Calculated properties

Formula  Symmetry  Case  Method  Remark  Result
NaNbO3  R3m  -  r2SCAN  doubtful  directionally averaged hole effective mass (harmonic mean) 1.634 m0
GeSe₆Sn₂  -  atomically thin sheet  PBEsol  -  directionally averaged hole effective mass (harmonic mean) 0.314 m0
InGaAl4N6  Cm  -  TPSS  doubtful  directionally averaged hole effective mass (harmonic mean) 1.272 m0
TaNb2VO10  Pm  at 12 GPa  LDA  -  directionally averaged hole effective mass (harmonic mean) 2.328 m0
W3MoSe8  P-6m2  -  rVV10  -  directionally averaged hole effective mass (harmonic mean) 0.961 m0; Voigt–Reuss–Hill shear modulus 33.08 GPa; E_VRH 81.59 GPa; elastic constant C11 172.2 GPa; elastic constant C12 38.79 GPa
NaBiTi₂O₆ (BNT)  P4mm, #99  +1.5% biaxial strain in the (001) plane  PW91  doubtful  directionally averaged hole effective mass (harmonic mean) 1.581 m0
MgN₄Si₂Zn  P2₁, #4  -4.5% uniaxial strain along [001]  PBE+D3(BJ)  doubtful  directionally averaged hole effective mass (harmonic mean) 1.439 m0
Pb2TiSnO6  Fm-3m  -  r²SCAN+rVV10  doubtful  directionally averaged hole effective mass (harmonic mean) 0.844 m0
AlO₃Y  P3m1, #156  -  PBEsol  -  directionally averaged hole effective mass (harmonic mean) 1.360 m0
PbSO₃ (lead sulphite)  P2₁/m, #11  -  LAK  -  directionally averaged hole effective mass (harmonic mean) 2.344 m0
MgS₄SeZn₄  R3m, #160  +1.5% uniaxial strain along [1-100], other dimensions held  PBEsol  -  directionally averaged hole effective mass (harmonic mean) 0.414 m0; ΔE vs. the undeformed cell 1.726 meV per atom; uniaxial stress (tension positive) 1.657 GPa
I₂PPbY  P-6m2, #187  -  r²SCAN+rVV10  doubtful  directionally averaged hole effective mass (harmonic mean) 1.247 m0